When Ba3(BO3)Br3 [P-1] is calculated with r2SCAN+rVV10, the D_calc is 4.86 g/cc, the signed distance to the hull of all other phases (positive above) is -2 meV per atom and the crystal binding energy relative to isolated atoms is 5.47 eV per atom.
When tetragonal NiPd₂Cu₂Au [#123] is calculated with r2SCAN meta-GGA, the D_calc is 12.15 g/cc, the crystal binding energy relative to isolated atoms is 4.06 eV per atom and the DOS at the Fermi level is 0.573 per eV per atom.
We ran r2SCAN+rVV10 on Sn3Sb2Se3 [Pm-3m] and found that its D_calc is 6.44 g/cc, its signed distance to the hull of all other phases (positive above) is 156 meV per atom, its crystal binding energy relative to isolated atoms is 3.21 eV per atom and its DOS at the Fermi level is 0.28 per eV per atom.
We ran r2SCAN meta-GGA on tetragonal Re₃Be₄B₄ [#139] and found that its D_calc is 11.11 g/cc, its signed distance to the hull of all other phases (positive above) is 323 meV per atom, its crystal binding energy relative to isolated atoms is 5.76 eV per atom and its DOS at the Fermi level is 0.38 per eV per atom.